Crystal; Symmetry; Case; Functional; Remark; Result
Y4HfRh5 (110); P4/mmm; 4.7 Å film; r2SCAN; -; "nearest-neighbor distance averaged over all atoms 2.712 Å; slab thickness between the outermost nuclei 2.568 Å; separation of the closest pair of atoms 2.544 Å"
Ta4WRu3; I4/mmm; Nb at the Ta position (Nb_{Ta}), 1 in 16; HSE06; -; ΔE_sub 0.26 eV
TiRh2Sn (100); I4/mmm; 4.1 Å film; HSE06; doubtful: it includes the strain energy of another functional's geometry; surface energy γ 2.02 J/m^2
HfRuPdGa; I-4m2; Ti at the Hf position (Ti_{Hf}), 1 in 8; r2SCAN; -; "length of lattice vector a 4.215 Å; c 6.949 Å; average of the 12 shortest interatomic distances from the doping site 2.773 Å; relative change in volume per atom -1.002 %"
Mo2C (dimolybdenum carbide); P-31m; B at the C position (B_{C}) (site 1 of 2), 1 in 9; r2SCAN; -; near-Fermi-level density of states (DOS, window half-width ≈ 0.4 eV) 0.599 states/eV per atom
YInSe3; P3m1; nanosheet, 1 layer; r2SCAN+D3(BJ); -; "nearest-neighbor distance averaged over all atoms 2.630 Å; thickness between the outermost atoms 6.761 Å; length of lattice vector a 4.140 Å"
Sc8Ir2Cu3AuIn2; Pm; -; vdW-DF2; -; near-Fermi-level density of states (DOS, window half-width ≈ 0.4 eV) 0.698 states/eV per atom
ScInS2; R-3m; -; LDA (VWN); -; calculated energy gap 0.33 eV
Ba2TaS2Se2 (100); I4/mmm; 11.9 Å film; r2SCAN+rVV10; -; WF 3.36 eV
Y2PtGa2; C2/m; -; PBEsol; -; formation enthalpy -0.94 eV per atom
IrPt7; Fm-3m; neutral Ir-on-Pt antisite (next to 2 Ir and 10 Pt), 32-atom cell; optB88-vdW; -; near-Fermi-level density of states (DOS, window half-width ≈ 0.4 eV) 1.474 states/eV per atom
SrRuCoAs2; I-4m2; -; rev-vdW-DF2; -; near-Fermi-level density of states (DOS, window half-width ≈ 0.4 eV) 0.473 states/eV per atom
CsSnF3 (cesium tin fluoride); Pnma; neutral Cs vacancy defect (Vac_{Cs}), 40-atom cell, from the pure elements; PBEsol; -; defect formation energy 4.35 eV
Co2Ni2Cu3; R-3m; -; r2SCAN; -; magnetization M 0.73 μB/atom
TaAl6; I4/mmm; -; EAM (force field); doubtful: it relaxed to a cell whose proportions differ from the given one's by over 8%; "Voigt–Reuss–Hill shear modulus 13.03 GPa; polycrystalline Young's modulus (Hill) 36.42 GPa; elastic stiffness constant C11 155.3 GPa; elastic stiffness constant C12 43.88 GPa; elastic stiffness constant C13 54.30 GPa; elastic stiffness constant C33 46.15 GPa"
InAl2BN4; P-42m; neutral In vacancy defect (Vac_{In}), 32-atom cell, from the pure elements; SevenNet-0+D3(BJ) (machine-learned potential); -; defect formation energy 4.41 eV